First-principles data

r²SCAN predicts that S migration by the interstitial mechanism in RuO2 in P42/mnm (at the highest saddle for diffusion along [001], S next to 2 O and 1 Ru, host Ru displaced off the lattice sites) (remark: run without spin, though r2SCAN would give the crystal moments) has a lower local-mode energy ħω_⊥ of sulfur transverse to the path (frozen host) of 47 meV and an energy ħω of the higher of the two S modes transverse to the diffusion path (frozen lattice) of 53 meV.